DFT results

CdZn₃S₂Te₂ in P3m1, (112̄0)-oriented surface, 10.3 Å film; r²SCAN+SOC; ionization energy 5.45 eV
PdAuAg₆ in P6̄m2; HSE06; DOS within ~0.4 eV of EF 0.236 states/eV per atom
CaAg₂SnS₄ in I4̄2m, (1 0 0)-oriented surface, 15.3 Å film; vdW-DF2 (remark: doubtful: it includes the strain energy of another functional's geometry); specific surface energy 0.67 J/m²
CsRbPdH₄ in P4̄n2; SCAN (remark: doubtful); hole eff. mass (directional harmonic avg.) 9.174 m₀
La₃Cu in Imm2, neutral La antisite on the Cu site, 36-atom cell; HSE12s; DOS within ~0.4 eV of EF 0.934 states/eV per atom
Zr2AgAl in P4/mmm, Tl substituting for Al, 1 in 8; vdW-DF3-opt1 (remark: doubtful: it includes the strain energy of another functional's geometry); energy of substitution 0.92 eV
Na4MoN2O2 in P-1, Cl substituting for O (4-fold site), 1 in 8; HSE06; length of lattice vector a 5.869 angstrom; cell parameter along the b axis 5.911 angstrom; unit cell dimension c 9.135 angstrom; avg. dopant–NN distance 2.489 angstrom; relative change in volume per atom 4.275 %
Ti₆NO in R3̄, neutral N vacancy defect, 32-atom cell, from the pure elements; r2SCAN; formation energy 4.27 eV
wurtzite-stannite CZGeS in Pmn2₁, Ag replacing Cu, 1 in 8; LDA; computed width of the largest electronic gap close to EF 0.410 eV; computed HOMO-LUMO gap 0.410 eV; vs measured: undoped Cu2ZnGeS4 (orthorhombic, Pmn21): band gap 2.0 eV
beryllium monosulfide (BeS) in P4₂/mnm; MVS; median of the energy distribution of optical transitions 8.366 eV
Ca₄Zn₃In in I4/mmm, (1 0 0)-oriented surface, 5.2 Å film; HSE06; E_vac − EF 3.01 eV
In₃GeO₆ in Cmc2₁, neutral Ge antisite on the In site (5-fold site), 40-atom cell, from the pure elements; LAK (remark: doubtful: it includes the strain energy of another functional's geometry); formation energy 0.91 eV
Sn2Ge3C in Imm2, (100) surface, 5.8 Å film; PBEsol; DOS within ~0.2 eV of EF 0.361 states/eV per atom
LaSc2Ga4 in Immm, (010) surface, 8.3 Å film; r²SCAN+SOC; DOS within ~0.2 eV of EF 0.839 states/eV per atom
TiTaRu₂ in Cmmm, Fe replacing Ru (site 1 of 2), 1 in 12; PBEsol; DOS within ~0.4 eV of EF 0.843 states/eV per atom; electron spin polarization in an energy window around EF 8.56 %; cell spin magnetic moment 1.846 Bohr magnetons; maximum local spin moment 1.623 Bohr magnetons
RbNaSe in P4/nmm; PBEsol; Debye temperature derived from elastic moduli 193.2 K